compound, symmetry, system, method, remark, result, lab value
Pb2ZnS3, Cmcm, -, PET-MAD-S 1.6 (machine-learned potential), -, lowest optical phonon at the zone centre (negative if imaginary) -159.1 cm⁻¹, -
AlCoIrZr, "F-43m, No. 216", -, DFT (r2SCAN), -, elastic constant C12 144.5 GPa; elastic constant C44 102.8 GPa; largest spin moment on one atom 1.320 μB; Poisson's ratio (Hill average) 0.302; longitudinal speed of sound in a polycrystal 5.449 km/s; transverse speed of sound in a polycrystal 2.899 km/s, -
stannite silver zinc tin sulfide, -, "+1.5% (001) biaxial strain, out-of-plane dimension fixed", DFT-PBEsol, doubtful: the gap is so narrow that the bands may be crossed or inverted, computed smallest direct gap 0.074 eV, -
Al2N4SnZn, "I-4, No. 82", -, PBEsol+U, -, computed band gap 1.84 eV, -
cadmium gallium selenide, "P-42m, No. 111", constrained to the ZnGa2Se4 lattice, HISS, -, lowest optical phonon at the zone centre (negative if imaginary) 62.71 cm⁻¹, -
Cd3PbSSe3, "Cm, No. 8", -, LAK, doubtful, hole mass (harmonic mean over directions) 1.096 m_e, -
La2NbSe8Ta, "C2, No. 5", constrained to the Lu2TaNbSe8 lattice, PET-OMAD-S (machine-learned potential), -, lowest optical phonon at the zone centre (negative if imaginary) 21.77 cm⁻¹, -
BaAl2O4, C2, -, DFT-PBEsol, -, mean distance from Al to its 4 nearest neighbours 1.755 Å, -
BiCd2O6Y, "R3, No. 146", -, DFT (LDA), -, volume 13.5 Å³ per atom, -
Se2TeZn3, "P3m1, No. 156", -, LC-ωPBE, -, computed band gap 6.10 eV, -
Ti5Ni3, P4/mmm, -, MACE-MPA-0 (machine-learned potential), -, shear modulus (Hill average) 37.76 GPa; Young's modulus (Hill average) 103.7 GPa; elastic constant C11 193.9 GPa; elastic constant C12 108.1 GPa; elastic constant C13 122.7 GPa; elastic constant C33 144.8 GPa, -
PdPtW, "Cmcm, No. 63", +2.4% biaxial strain parallel to (100), PET-MAD-S 1.6 (machine-learned potential), -, volume 15.6 Å³ per atom, -
GeV5, "Cmmm, No. 65", at p = 5 GPa, DFT-PBEsol, without LO-TO splitting, highest zone-center phonon frequency 343 cm⁻¹, -
OSc3, "P6_3/mcm, No. 193", -, DFT-PBEsol, -, bulk modulus 86 GPa, -
BaSn2SrZn2, "P-3m1, No. 164", -, PET-OMat-S (machine-learned potential), -, lowest optical phonon at the zone centre (negative if imaginary) 50.12 cm⁻¹, -
Ca2GaLi3, "Cm, No. 8", -, DFT-PBEsol, -, "density of states within about 0.2 eV of the Fermi level 0.593 states/eV per atom; shear modulus (Hill average) 12.47 GPa; Young's modulus (Hill average) 31.61 GPa; Drude plasma energy (mean over directions) 2.970 eV; resistivity times mean free path, ρλ (mean over directions) 22.37 10⁻¹⁶ Ω m²; Poisson's ratio (Hill average) 0.268", -
CuNi2Si, I4/mcm, on the lattice of PtNi2Si, DFT (r2SCAN), -, mean distance to the nearest neighbour 2.373 Å; mean distance from the Cu site to its 12 nearest neighbours 2.589 Å, -
K2Se4TlV, "I-42m, No. 121", "uniaxial [001] strain of +2%, laterally clamped", DFT (r2SCAN), -, "energy relative to the unstrained cell 1.936 meV/atom; uniaxial stress, positive in tension 0.986 GPa", -
CdHgTe2, "Cm, No. 8", -, Stillinger-Weber (force field), -, lowest optical phonon at the zone centre (negative if imaginary) 42.72 cm⁻¹, -
Ba2Sn3O8, C2/m, +0.75% biaxial strain in the (001) plane, hybrid DFT (HSE06), -, lattice constant a 12.70 Å; lattice constant b 6.531 Å; lattice constant c 5.437 Å; density 5.967 g/cm³; mean distance to the nearest neighbour 2.136 Å; shortest distance from Sn to its first shell of neighbours 2.042 Å, -
ZnN6, C2, +3% uniaxial strain along [100], DFT (r2SCAN), -, lattice constant a 11.29 Å; lattice constant b 5.535 Å; lattice constant c 7.050 Å; density 2.502 g/cm³; mean distance to the nearest neighbour 1.279 Å; shortest distance from N to its first shell of neighbours 1.133 Å, -
lithium hexafluorobismuthate, "P312, No. 149", -, DFT-PBEsol, -, bulk modulus 23 GPa, -
AuMoTi2, "P4/mmm, No. 123", -, DFT-PBEsol, -, "resistivity times mean free path, ρλ (mean over directions) 10.38 10⁻¹⁶ Ω m²; resistivity times mean free path, ρλ (in the basal plane) 10.04 10⁻¹⁶ Ω m²; resistivity times mean free path, ρλ (along c) 11.12 10⁻¹⁶ Ω m²; Poisson's ratio (Hill average) 0.375; longitudinal speed of sound in a polycrystal 4.838 km/s; transverse speed of sound in a polycrystal 2.165 km/s", -
Nb3Rh, Pm-3n, +0.75% biaxial strain in the (001) plane, DFT-PBEsol, -, lowest optical phonon at the zone centre (negative if imaginary) 104.2 cm⁻¹, -
Ba2Er2O5, "C2/m, No. 12", +1.5% biaxial strain parallel to (010), DFT-PBEsol, -, lattice constant a 12.36 Å; lattice constant b 4.169 Å; lattice constant c 7.092 Å; density 7.509 g/cm³; mean distance to the nearest neighbour 2.324 Å; shortest distance from O to its first shell of neighbours 2.186 Å, -
Ga3InP4, "Pm, No. 6", at p = 6 GPa, hybrid DFT (HSE06), without LO-TO splitting, highest zone-center phonon frequency 419 cm⁻¹, -
As2B5PSb2, "Imm2, No. 44", -, DFT-PBEsol, doubtful: the gap is so narrow that the bands may be inverted, mean electron effective mass 0.34 electron masses, -
iron diantimonide, "I4/mcm, No. 140", -, DFT-PBEsol, -, net magnetic moment 0.65 μB per atom, -
Zn2SiO4-III, Pnma, -0.5% biaxial strain in the (010) plane, DFT-PBEsol, -, computed band gap 2.74 eV, "unstrained Zn2SiO4 (willemite, R-3): band gap = 5.4 eV"
Al4NP3, "Pm-3m, No. 221", -, DFT-PBEsol, -, volume 14.3 Å³ per atom, -
CdMgPd3Si, "R3m, No. 160", "uniaxial [1-100] strain of +1.6%, laterally clamped", hybrid DFT (HSE06), -, "density of states within about 0.2 eV of the Fermi level 0.155 states/eV per atom; energy relative to the unstrained cell 2.469 meV/atom; uniaxial stress, positive in tension 3.001 GPa", -
TaW6, R-3m, -, vdW-DF2, -, density of states within about 0.2 eV of the Fermi level 0.417 states/eV per atom, -